DFT results

| formula | symmetry | case | theory | remark | result |
|---|---|---|---|---|---|
| cubic Y2O3 | Ia-3 | F on O's site next to Ge on Y's site, charge -2, on the Y site with 6 O at 2.25 to 2.33 Å | DFT-r2SCAN | such values missed their lab check, which had only other elements | Y 3d BE(defective) − BE(pristine), initial state only, single atom, higher-valued of 2 kinds of site at 4.5 Å from the defect centre -0.65 eV; initial-state ΔBE(Y 3d) vs. defect-free crystal (single atom at r = 5.8 Å from defect center) -0.62 eV |
| dissociation of adsorbed Ru(acac)2(CO)2 into Ru(acac)(CO)2* and acac* on ruthenium(0001) bearing an H precoverage of 5.0 nm⁻² | - | 1.59 nm² cell, acac: acetylacetonate | harmonic transition-state theory on optB88-vdW//rev-vdW-DF2 | the same calculation in rev-vdW-DF2 missed its lab check on clean surfaces' barriers; the search may have missed a lower arrangement of the layer; DFT didn't follow the whole path; may be too fast, as any rise to the separated fragments isn't counted | log10 of the rate constant of the forward reaction in s⁻¹ at 200 °C 6.3; log10 of the rate constant of the forward reaction in s⁻¹ at 300 °C 7.5; log10 of the rate constant of the forward reaction in s⁻¹ at 400 °C 8.3; log10(sr) at 300 °C, with sr the reactive sticking coefficient without blocking by the layer 0.0 |
| β-Si3N4 (10-10) with surface densities of 4.5 nm⁻² for NH2 and 4.5 nm⁻² for NH | - | surface N atom (bonded to 2 Si, and to O of the adsorbate; 2.5 Å below the adsorbate-free surface's top heavy atom) beside adsorbed atomic O, adsorbed at a surface density of 0.76 × 10¹⁴ per cm² | PBEsol ΔSCF on r2SCAN+rVV10 geometries | its lab check passed, but had no case like this; at best metastable, as a reacted form is lower; a bond of the surface opens | N 1s binding energy (referenced to the vacuum level of the adsorbate-free surface, calibrated to one measured line) 402.96 eV; EB(N 1s) − EB(substrate N 1s) 1.48 eV |
| missing oxygen atom near the interface of o-HfO2(100) on a-SiO2 | - | 3.0 Å into orthorhombic HfO2 from interface 1, site bonded to 4 Hf | DFT-HSE06 | one site in one model | net magnetic moment (spin only) in charge state 0 0.00 μ_B; d_min(Hf–Hf) across the vacancy, q = 0 3.42 Å |
| excess Rh atom in non-crystalline GeO2 | - | q = +1, mean over supercells | DFT-r2SCAN | a learned potential made the glass | Bader atomic charge of Rh at the migration starting point 0.73 e; total magnetization at the starting point of the migration path 1 μ_B; dNN(Rh) in the initial state of migration 2.13 Å; glass strain energy at the initial minimum of the migration path 1.38 eV |
| BN | F-43m | B on N's site at the perfect screw dislocation, Burgers vector 1/2⟨110⟩, line along ⟨110⟩, lowest core structure found, one defect per 10.2 Å of line | DFT-r2SCAN | not checked against measurements | (0/-2) transition level above the bulk valence band maximum for the defect at the dislocation core 3.35 eV; Fermi level above the bulk VBM at which the defect in the bulk changes between charge states +1 and 0 0.90 eV; Fermi level above the bulk VBM at which the defect in the bulk changes between charge states 0 and -1 1.91 eV; Fermi level above the bulk VBM at which the defect in the bulk changes between charge states -1 and -2 3.31 eV |
| In-Ga-Zn oxide (amorphous, 1:1:4 metal atomic ratio) | - | O atom (bonded to 4 Zn; 3.52 Å from the defect) at an O vacancy with one H 2.9 Å away (charge -1; as H on metal; the missing O was bonded to 4 Zn; the metals nearest to the vacant site are Zn at 1.1 Å, Zn at 1.6 Å, Zn at 2.2 Å, Zn at 3.2 Å and Zn at 3.3 Å) | LAK on r2SCAN geometries | such values missed their lab check; a learned potential made the glass; metals trap two of the electrons, and in HSE06 such forms are almost never as stable as charge +1; includes a lasting rearrangement of the glass | NQCC C_Q for ¹⁷O 3.66 MHz |
| AlN (aluminum nitride) | - | pair made of a Sc atom occupying an Al lattice site and an Al monovacancy, charge 0, spin 3/2, about Cs symmetry, nucleus: Al with 4 N at 1.87 to 1.89 Å, 1.87 Å from the atom with the most spin, mean of 2 alike, the higher in isotropic coupling's size of 2 such | DFT-HSE06 | the isotropic part lacks core polarization | ²⁷Al Fermi contact coupling A_iso -9.07 MHz; ²⁷Al anisotropic hyperfine constant b (A∥ = a + 2b) 0.35 MHz |
| HfZrO4 (HZO) | Pc, No. 7 | pair made of an Al atom occupying a Zr lattice site and an Y atom occupying a Zr lattice site, polar orthorhombic phase, Hf and Zr in alternate (001) planes, charge -1, spin 1/2, about C1 symmetry, nucleus: Al with 6 O at 1.91 to 2.01 Å, part of the defect, 1.91 Å from the atom with the most spin | PBEsol on HSE06 geometries | this charge is never the stable one | aluminum-27 nuclear quadrupole coupling eQV_zz/h -4.30 MHz; spin density integrated over the atom's Voronoi cell -0.007 electrons |
| reaction Cu(P(CH3)3)Cp(g) + 1/2 CH3CH2OH(g) → Cu(s) + CpH(g) + P(CH3)3(g) + 1/2 CH3CHO(g) | - | - | ωB97M(2) with measured sublimation enthalpies | the same calculation in ωB97M-V missed its lab check | enthalpy of reaction at 298 K 0.66 eV |
| MgZnO2 (Pmc21) with Ga on 12.5% of the Mg sites (2.6×10²¹ cm⁻³) | - | ordered alloy, periodic array of neutral dopants, at the undoped r2SCAN lattice, no spin-orbit coupling | DFT-r2SCAN | the same calculation in HSE06 missed its lab check | calculated band-gap change ΔEg for jellium electron doping of the pure host to the same carrier concentration -0.062 eV; blue shift of the absorption edge of the undoped host at the same electron concentration in jellium 1.539 eV; optical mass m_opt with the donors replaced by host atoms and jellium at the same free-electron count 0.599 m_0; unscreened plasma energy Ep of the undoped host with an equal conduction-electron density on a uniform positive background 2.47 eV |
| ZnInGaO4 (indium gallium zinc oxide) | R3m, No. 160 | Fe atom occupying an In lattice site, ordered cell, defect charge +1, 2S = 4 | DFT-HSE06 | its small supercell probably lowers the symmetry | minimum principal value of the onsite force-constant tensor Φii of the iron atom 10.6 eV/Å²; middle eigenvalue of the on-site force-constant matrix of Fe 18.6 eV/Å²; on-site force constant of Fe along the stiffest direction 21.0 eV/Å² |